First-principles data

As1 Ga3 P2 [P6₃mc], mercury incorporated on the gallium sublattice (next to 1 As and 3 P), 1 in 24 by MN15 (remark: doubtful) -> net μ_spin per cell 0.000 μ_B, max. atomic spin moment ms 0.000 μ_B
As1 Ba1 F1 Mg1 [P4/nmm], germanium incorporated on the arsenic sublattice, 1 in 8 by r2SCAN meta-GGA (remark: doubtful) -> net μ_spin per cell 0.333 μ_B, max. atomic spin moment ms 0.108 μ_B
Cr1 N3 Ti1 Zr1 [I4mm], neutral nitrogen vacancy (next to 4 Cr, 1 Ti and 1 Zr), 30-atom cell by HSE06 hybrid DFT (remark: doubtful) -> net μ_spin per cell 13.1 μ_B, max. atomic spin moment ms 3.207 μ_B
Ga1 Sb1, tantalum incorporated on the gallium sublattice, 6.25% Ta by GGA-PBEsol -> net μ_spin per cell 1.931 μ_B, max. atomic spin moment ms 1.013 μ_B
Ga1 Mn2 Mo1 [P4/mmm], tungsten incorporated on the molybdenum sublattice, 12.5% W by GGA-PBEsol (remark: doubtful) -> net μ_spin per cell 5.109 μ_B
6H-ZnS [P63mc], Ge substituting for S (site 1 of 3), 1 in 24 by DFT-LDA (remark: doubtful: the moment doesn't fit the electron count, so bands are partly filled on this k-mesh) -> net μ_spin per cell 0.624 μ_B, max. atomic spin moment ms 0.307 μ_B
layered LiNbO₂, iridium incorporated on the lithium sublattice, 5.56% Ir by TM -> net μ_spin per cell 1.999 μ_B, max. atomic spin moment ms 1.499 μ_B
B1 Mg3 N3 [P4/mmm], germanium incorporated on the boron sublattice, 1 in 8 by TASK (remark: doubtful) -> net μ_spin per cell 1 μ_B
beta-Li₃TaO₄, rhenium incorporated on the tantalum sublattice, 1 in 4 by optB88-vdW -> net μ_spin per cell 1.999 μ_B, max. atomic spin moment ms 1.464 μ_B
chalcopyrite AgAlS₂, rhenium incorporated on the silver sublattice, 1 in 8 by WC -> net μ_spin per cell 2 μ_B, max. atomic spin moment ms 1.352 μ_B
jimboite (Mn₃B₂O₆), fluorine incorporated on the oxygen sublattice (site 2 of 2), 1 in 24 by r2SCAN meta-GGA (remark: not the ground state) -> net μ_spin per cell 59 μ_B, max. atomic spin moment ms 4.409 μ_B
As2 Ba2 Mn1 O8 [P-1], neutral oxygen vacancy (site 2 of 4), 26-atom cell by vdW-DF-cx -> net μ_spin per cell 10 μ_B, max. atomic spin moment ms 4.501 μ_B
O7 Si2 Ti1 Y1 [C2], neutral oxygen vacancy (site 4 of 4), 33-atom cell by r2SCAN meta-GGA -> net μ_spin per cell 3 μ_B, max. atomic spin moment ms 0.772 μ_B
In4N2PAs [P-42m], Si substituting for P, 1 in 4 by SCAN+rVV10 (remark: doubtful) -> net μ_spin per cell 0.256 μ_B, max. atomic spin moment ms 0.042 μ_B
Al3 In1 N4 [R3m], cadmium incorporated on the aluminum sublattice (site 1 of 3), 1 in 12 by HSE06 hybrid DFT (remark: doubtful) -> net μ_spin per cell 1 μ_B
fergusonite YNbO4 [C2/c], Sn substituting for Nb, 1 in 4 by r2SCAN+rVV10 -> net μ_spin per cell 1 μ_B, max. atomic spin moment ms 0.251 μ_B
O12 Sc6 W1 [R-3], sodium incorporated on the scandium sublattice, 8.33% Na by MGGAC -> net μ_spin per cell 1.997 μ_B, max. atomic spin moment ms 0.519 μ_B
YGe2NbO8 [I-4m2], Fe substituting for Ge (site 1 of 2), 1 in 6 by GGA-PBEsol (remark: doubtful) -> net μ_spin per cell 4 μ_B
Sc4HfTiO10 [Cm], neutral Sc vacancy (site 3 of 4), 48-atom cell by r2SCAN+D3(BJ) -> net μ_spin per cell 3 μ_B, max. atomic spin moment ms 0.749 μ_B
Hf2TiVO8 [Pmmm], neutral Hf vacancy (site 2 of 2), 36-atom cell by r2SCAN+D3(BJ)-ATM -> net μ_spin per cell 1 μ_B, max. atomic spin moment ms 0.485 μ_B
Hg1 Te1 [P3₂21], vanadium incorporated on the mercury sublattice, 1 in 12 by TASK -> net μ_spin per cell 3.007 μ_B, max. atomic spin moment ms 2.793 μ_B
B1 Ba1 S3 [P1], yttrium incorporated on the barium sublattice (10-fold site), 1 in 6 by r2SCAN meta-GGA -> net μ_spin per cell 1 μ_B, max. atomic spin moment ms 0.121 μ_B
Ga2 Mn1 O8 Sb1 [Cmmm], indium incorporated on the gallium sublattice, 1 in 4 by HSE06 hybrid DFT -> net μ_spin per cell 4 μ_B, max. atomic spin moment ms 2.910 μ_B
Al2 In4 P5 Sb1 [P1], tin incorporated on the phosphorus sublattice (site 4 of 5), 1 in 10 by r2SCAN+D3(BJ)-ATM (remark: doubtful: the moment doesn't fit the electron count, so bands are partly filled on this k-mesh) -> net μ_spin per cell 0.556 μ_B, max. atomic spin moment ms 0.103 μ_B
Al1 As3 In7 Sb5 [P3m1], neutral antimony self-interstitial, 48-atom cell by GGA-PBEsol (remark: doubtful) -> net μ_spin per cell 0.375 μ_B, max. atomic spin moment ms 0.065 μ_B
Gd1 Rb1 Te4 [P4/nbm], zirconium incorporated on the gadolinium sublattice, 1 in 4 by GGA-PBEsol (remark: doubtful) -> net μ_spin per cell 21.21 μ_B, max. atomic spin moment ms 6.993 μ_B
B2 Ba2 O6 Sr1 [C2/m], neutral barium vacancy, 33-atom cell by GGA-PBEsol -> net μ_spin per cell 2 μ_B, max. atomic spin moment ms 0.134 μ_B
BaBr2 [P31m], neutral Ba vacancy (site 2 of 2), 27-atom cell by GGA-PBEsol -> net μ_spin per cell 0.008 μ_B, max. atomic spin moment ms 0.001 μ_B
Cu5As2O10 [P-1], neutral Cu vacancy (site 3 of 3), 34-atom cell by r2SCAN+rVV10 -> net μ_spin per cell 7 μ_B, max. atomic spin moment ms 0.717 μ_B
A15 Mo3Ge [Pm-3n], Fe substituting for Ge, 1 in 8 by OFR2 (remark: doubtful) -> net μ_spin per cell 2.94 μ_B
Mg1 O8 Zn7 [Cm], neutral zinc vacancy (site 1 of 5), 32-atom cell by revTPSS (remark: doubtful: the moment doesn't fit the electron count, so bands are partly filled on this k-mesh) -> net μ_spin per cell 1.867 μ_B, max. atomic spin moment ms 0.335 μ_B
Tl3FeCl5 [Fmmm], Cd substituting for Tl (9-fold site), 1 in 12 by HLE17 -> net μ_spin per cell 15 μ_B, max. atomic spin moment ms 3.367 μ_B